Simulation summary

Compound & Symmetry & Case & Method & Density of states within about 0.4 eV of the Fermi level [states/eV per atom] & Largest spin moment on one atom [μB] & Largest orbital moment on one atom, in size [μB] \\
\hline
FeNi9Zn2 & P4/mmm & at 7.5 GPa & PBEsol+SOC & 1.053 & 2.618 & 0.049 \\